Simulation summary

ScMgAl (Cmmm) by DFT-r2SCAN -> density 2.63 g/cm³, energy above competing phases 62 meV/atom, cohesive energy 3.37 eV/atom, states at Fermi level 0.46 per eV per atom
HgO (Pm$\bar{3}$m, cubic) by r²SCAN+rVV10 -> density 13.81 g/cm³, energy above competing phases 438 meV/atom, cohesive energy 1.81 eV/atom, states at Fermi level 0.26 per eV per atom; vs experiment: HgO (Pnma): cohesive energy = 400 kJ/mol, or 2.07 eV per atom (heats of formation); HgO (montroydite, orthorhombic, Pnma): density = 11.14 g/cm³
Na$_2$CuAlP$_2$ (Ibam, orthorhombic) by vdW-DF3-opt2 -> density 3.07 g/cm³, energy above competing phases -11 meV/atom
Y$_4$Pd$_3$Sb$_8$ (P$\bar{4}$2m, tetragonal) by DFT-PBE -> density 7.34 g/cm³, energy above competing phases 36 meV/atom, cohesive energy 4.09 eV/atom, states at Fermi level 0.44 per eV per atom